formula & symmetry & case & method & remark & result \\
\hline
InGaZnO$_{4}$ & P2/m & silicon–vacancy complex (Si$_{\mathrm{Ga}}$–V$_{\mathrm{Ga}}$), Ga/Zn row ordering, q = -2 & r²SCAN & such values missed their lab check & initial-state O 1s binding-energy shift from the perfect crystal (one atom 3.2 Å from the defect's centre) -1.25 eV; initial-state O 1s binding-energy shift from the perfect crystal (one atom 3.3 Å from the defect's centre) -0.08 eV; initial-state O 1s binding-energy shift from the perfect crystal (one atom 3.7 Å from the defect's centre) -1.88 eV \\
α-cristobalite SiO2(101) with 4.9 single silanols per nm² & - & reaction O-Si(nPr)Cl2* + H2O + H2O → O-Si(nPr)Cl(OH)* + HCl + H2O (co-reactant's ligand exchange; following O-H* + Si(nPr)Cl3 → O-Si(nPr)Cl2* + HCl; the grafted Si is bonded to one O of the surface), 1.63 nm² cell & rev-vdW-DF2//r2SCAN+rVV10 & not checked against measurements & co-adsorption energy of both molecules before reaction (negative if bound) -1.12 eV; reaction energy (from the separated reactants to the separated products) -0.19 eV; reaction energy (from the separated reactants to the separated products, at the best site found) -0.33 eV; reaction energy (from the separated reactants to the adsorbed products, before desorption) -0.99 eV; desorption energy of both gaseous products 0.80 eV \\